Compound	Space group	Case	Functional	Remark	Result
yavapaiite-type SrGeP2O8	C2/m	+1% [010] uniaxial strain, lateral dimensions fixed	r2SCAN	-	mean distance to the closest neighbouring atom 1.646 Å; shortest Ge nearest-neighbour distance 1.826 Å; longest Ge bond length in the first coordination shell 1.902 Å
LuAgOS	Cmme	lattice fixed to that of LuAuOS	r2SCAN	-	mean distance to the closest neighbouring atom 2.314 Å; average Ag-site bond length (2 nearest neighbors) 2.423 Å
Ga3AlPSb3	Amm2	on the lattice of Ga3AlPAs3	r2SCAN	-	mean distance to the closest neighbouring atom 2.375 Å; average Sb-site bond length (4 nearest neighbors) 2.480 Å
AgMnO2	C2/m	+2% biaxial strain parallel to (100), zero out-of-plane strain	r2SCAN	not the ground state	mean distance to the closest neighbouring atom 1.996 Å; shortest O nearest-neighbour distance 1.952 Å; longest O bond length in the first coordination shell 2.293 Å
zinc-blende ZnO	-	+1.6% biaxial strain parallel to (110), zero out-of-plane strain	r2SCAN	-	mean distance to the closest neighbouring atom 1.996 Å; shortest Zn nearest-neighbour distance 1.996 Å; longest Zn bond length in the first coordination shell 1.999 Å
K3In2Cl5	I4/mmm	on the lattice of K3In2Br5	r2SCAN	-	mean distance to the closest neighbouring atom 3.301 Å; average Cl-site bond length (6 nearest neighbors) 3.307 Å
K2SeCl4	I4/mmm	on the lattice of K2TeCl4	HSE06	-	mean distance to the closest neighbouring atom 2.707 Å; average Se-site bond length (4 nearest neighbors) 2.447 Å
SnGeSi4	I-4m2	[110], [001] shear strain component = +1.2%	r2SCAN	-	mean distance to the closest neighbouring atom 2.413 Å; shortest Sn nearest-neighbour distance 2.550 Å; longest Sn bond length in the first coordination shell 2.559 Å